Calculated properties

Ta2Se3 (P2_1/m) (under biaxial strain of -0.75% in the (100) plane) was studied in PBEsol, where its volume equals 19 Å³ per atom.
Within PBEsol, FeGa (Pm-3m) (cell parameters taken from AgGa) is found to have a calculated band gap of 0.0 eV.
Within PBEsol, CuYS2 (P-4m2) is found to have an electron effective mass of 0.29 electron masses.
Within r²SCAN, K2ZnCdAs2 (P-4m2) is found to have a formation energy of -0.5 eV per atom.
TiCoGe (Pnma) was studied in SevenNet-l3i5 (machine-learned potential), where its volume equals 14 Å³ per atom.
Zr2GaC (P63/mmc) was studied in PET-MAD-S 1.6 (machine-learned potential), where its shear modulus (Hill average) equals 93.58 GPa, its Young's modulus (Hill average) equals 224.1 GPa, its elastic constant C11 equals 265.4 GPa, its elastic constant C12 equals 68.04 GPa, its elastic constant C13 equals 54.59 GPa and its elastic constant C33 equals 228.9 GPa.
Zr4Ag3Pt5Sn4 (P-43m) was studied in HSE06, where its calculated band gap equals 0.0 eV.
Within r²SCAN, TiOsFeAl (F-43m) is found to have a bulk modulus of 207 GPa.
MnP-type molybdenum monoarsenide (Pnma) ([001]–[010] shear strain: +6.75%) was studied in PBEsol+DMFT, where its largest lasting moment of a d shell in the paramagnet equals 0.130 μB, its largest instantaneous moment of a d shell equals 1.762 μB and its mass enhancement of the quasiparticles equals 1.138.
Within r²SCAN, Y3GaO6 (Cmc2_1) (+1.6% uniaxial deformation along [100]) (remark: doubtful) is found to have a hole mass (harmonic mean over directions) of 1.879 m_e.
Within r²SCAN, La3TeO3 (R-3) is found to have a volume of 24 Å³ per atom.
Within PBE0-1/3+SOC, Rb2I3BrF2 (Pmm2) (remark: doubtful: it includes the strain energy of another functional's geometry) is found to have an energy relative to the I4mm order of -6.646 meV/atom.
Within r2SCAN+D3(BJ), FeV2S6 (C2/m) (+1% uniaxial deformation along [010]) is found to have a longest distance from V to its first shell of neighbours of 2.499 Å and a mean transverse strain of -0.320 %.
wolframite-type ferric niobate (under biaxial strain of +2% in the (001) plane) was studied in r²SCAN (remark: doubtful: two programs disagree under PBEsol), where its electron effective mass equals 3.42 electron masses.
Within PET-OMAD-S (machine-learned potential), Hf3Zr2TaN6 (P3m1) is found to have a lowest optical phonon at the zone centre (negative if imaginary) of 62.84 cm⁻¹.
MnFeGe (Pmmn) (under an applied pressure of 4 GPa) was studied in PBEsol, where its density of states within about 0.2 eV of the Fermi level equals 0.606 states/eV per atom, its spin polarisation near the Fermi level equals -38.42 % and its largest spin moment on one atom equals 2.643 μB.
MgAu2In (Fm-3m) was studied in r²SCAN, where its volume equals 19 Å³ per atom.
4Hc-tantalum(IV) selenide (P6_3mc) was studied in rev-vdW-DF2, where its formation energy equals -0.8 eV per atom.
Nb2PtPd3 (Pmm2) was studied in PET-OMat-S (machine-learned potential), where its volume equals 16 Å³ per atom.
Mg4CdHgTe6 (P1) was studied in r²SCAN, where its electron effective mass equals 0.19 electron masses.
GaCdBi2 (Fm-3m) was studied in PBEsol, where its volume equals 26 Å³ per atom.
Within TM, BaNi3 (R-3m) ((0001)-plane biaxial strain: +3%, cell clamped out of plane) is found to have a density of states within about 0.2 eV of the Fermi level of 1.024 states/eV per atom and a mean Fermi velocity of 2.609 10⁵ m/s.
TiAg8 (I4/mmm) was studied in r²SCAN, where its formation energy equals 0.1 eV per atom.
InGa6P4As3 (R3m) was studied in HSE06 (remark: doubtful: it includes the strain energy of another functional's geometry), where its formation energy equals -0.5 eV per atom.